Computed values

V2Fe (space group P-3m1) was studied in v2-sregTM, where its theoretical band gap equals 0.00 eV.
Within vdW-DF, AgGaCl4 (space group I-4) (remark: doubtful: it relaxed to a cell whose proportions differ from the given one's by over 8%) is found to have a volume per atom of 30.4 Å³ per atom.